Simulation summary

(In, W) co-doped rutile TiO2 with 2 In and 1 W on Ti sites in 8 formula units, lowest arrangement found, stress-free, space group Imm2, the ideal rutile cell's axes a ≤ b by GGA-PBEsol (remark: not checked against measurements; the cell is polar, so this may be a frozen ferroelectric's response; undoped rutile TiO2 comes out much too soft; includes local shifts around the defects) -> ionic dipole moment per unit volume from formal charges 13.9 μC/cm²
rutile-type TiO2, (100) film at +3% biaxial strain, space group Pnn2, the ideal rutile cell's axes by LDA (remark: not checked against measurements; the cell is polar, so this may be a frozen ferroelectric's response; undoped rutile TiO2 comes out much too soft) -> ionic dipole moment per unit volume from formal charges 22.1 μC/cm²
(B, Ta) co-doped rutile TiO2 with 1 B and 1 Ta on Ti sites in 8 formula units, lowest arrangement found, stress-free, space group P1, the ideal rutile cell's axes a ≤ b by LDA (remark: not checked against measurements; the cell is polar, so this may be a frozen ferroelectric's response; undoped rutile TiO2 comes out much too soft; includes local shifts around the defects) -> ionic dipole moment per unit volume from formal charges 28.1 μC/cm²
rutile-structured TiO2 with Ti-site Ge substitution (4 in 8 f.u.), one quasi-random cell, stress-free, space group Cm, the ideal rutile cell's axes a ≤ b by GGA-PBEsol (remark: not checked against measurements; the cell is polar, so this may be a frozen ferroelectric's response; undoped rutile TiO2 comes out much too soft; includes local shifts around the defects) -> ionic dipole moment per unit volume from formal charges 5.8 μC/cm²
perovskite CaTiO3 with 2 Y for Ca and 2 Al for Ti in 8 formula units, one quasi-random cell, stress-free, space group P1, pseudocubic axes a ≤ b ≤ c by r²SCAN+rVV10 (remark: not checked against measurements; the perovskite cell's tilts and polarity may come from its cation order; the cell is polar, so this may be a frozen ferroelectric's response; includes local shifts around the defects) -> ionic dipole moment per unit volume from formal charges 8.7 μC/cm²
rutile TiO2 with 2 Ti replaced by Gd and 1 oxygen vacancy in a supercell of 16 formula units, lowest arrangement found, stress-free, space group P1, the ideal rutile cell's axes a ≤ b by r²SCAN+rVV10 (remark: not checked against measurements; the rutile cell is partly reconstructed; the rutile cell can't hold a distortion that may lower it; the cell is polar, so this may be a frozen ferroelectric's response; undoped rutile TiO2 comes out much too soft; includes local shifts around the defects) -> ionic dipole moment per unit volume from formal charges 12.4 μC/cm²
Sr3Ti2O7 in the Ruddlesden-Popper structure, (001) film at +3% biaxial strain, space group Cmc21, the ideal Ruddlesden-Popper cell's axes a ≤ b by LDA (remark: not checked against measurements; the cell is polar, so this may be a frozen ferroelectric's response) -> ionic dipole moment per unit volume from formal charges 20.1 μC/cm²
perovskite-phase SrTiO3 with Ba occupying 3 of the Sr sites in 4 formula units, lowest arrangement found, (111) film at -2% biaxial strain, space group Pm, pseudocubic axes a ≤ b ≤ c by r²SCAN+rVV10 (remark: not checked against measurements; functionals disagree on how polar it is; for one orientation of the dopants; the cell is polar, so this may be a frozen ferroelectric's response; omits the quantum motion that keeps real SrTiO3 non-polar; includes local shifts around the defects) -> ionic dipole moment per unit volume from formal charges 16.9 μC/cm²
SrTiO3 (perovskite, 4 f.u.) with 1 Bi-for-Sr and 1 Na-for-Sr substitutions, lowest arrangement found, stress-free, space group Pm, pseudocubic axes a ≤ b ≤ c by LDA (remark: not checked against measurements; the cell is polar, so this may be a frozen ferroelectric's response; omits the quantum motion that keeps real SrTiO3 non-polar; includes local shifts around the defects) -> ionic dipole moment per unit volume from formal charges 31.9 μC/cm²
(111)-oriented SrTiO3/CaZrO3 perovskite superlattice, 1 and 1 cation planes in turn, stress-free, space group Pc, pseudocubic axes a ≤ b ≤ c by LDA (remark: not checked against measurements; the cell is polar, so this may be a frozen ferroelectric's response; omits the quantum motion that keeps real SrTiO3 non-polar) -> ionic dipole moment per unit volume from formal charges 3.1 μC/cm²
perovskite (SrTiO3)_8 containing 1 Sr-site Na and 1 O-site F, lowest arrangement found, stress-free, space group Cm, pseudocubic axes a ≤ b ≤ c by GGA-PBEsol (remark: not checked against measurements; the cell is polar, so this may be a frozen ferroelectric's response; omits the quantum motion that keeps real SrTiO3 non-polar; includes local shifts around the defects) -> ionic dipole moment per unit volume from formal charges 14.4 μC/cm²
perovskite (CaTiO3)_8 containing 1 Ti-site Y and 1 O-site F, lowest arrangement found, stress-free, space group P1, pseudocubic axes a ≤ b ≤ c by LDA (remark: not checked against measurements; the cell is polar, so this may be a frozen ferroelectric's response; includes local shifts around the defects) -> ionic dipole moment per unit volume from formal charges 7.5 μC/cm²